TiPtSi (space group F-43m, No. 216), temperature: 300, bands: hse06, carriers: holes, doping: 19 by AMSET without the carriers' screening of phonons (r2SCAN's bands fitted to HSE06's, with spin-orbit coupling) => hole POP scattering rate at room temperature (undoped crystal) 18.9 per ps, Seebeck coefficient calculated with AMSET at room temperature and a hole concentration of 10¹⁹ cm⁻³ 416 μV/K, best-to-worst-axis S²σ ratio at room temperature from AMSET, at the hole concentration that maximises the best-axis S²σ 1.0
Sn17Ge6 (space group I-43m), temperature: 300, bands: hse06, carriers: holes, doping: 19 by AMSET without the carriers' screening of phonons (r2SCAN's bands fitted to HSE06's, with spin-orbit coupling) => hole POP scattering rate at room temperature (undoped crystal) 1.8 per ps, Seebeck coefficient calculated with AMSET at room temperature and a hole concentration of 10¹⁹ cm⁻³ 393 μV/K
NaSrHgBi (space group F-43m), temperature: 300, bands: hse06, carriers: holes, doping: 19 by AMSET without the carriers' screening of phonons (r2SCAN's bands fitted to HSE06's, with spin-orbit coupling) => hole POP scattering rate at room temperature (undoped crystal) 32.0 per ps, Seebeck coefficient calculated with AMSET at room temperature and a hole concentration of 10¹⁹ cm⁻³ 351 μV/K
beta-GaN, temperature: 300, bands: hse06, carriers: holes, doping: 19 by AMSET (r2SCAN's bands fitted to HSE06's, with spin-orbit coupling) => hole POP scattering rate at room temperature (undoped crystal) 9.7 per ps, Seebeck coefficient calculated with AMSET at room temperature and a hole concentration of 10¹⁹ cm⁻³ 412 μV/K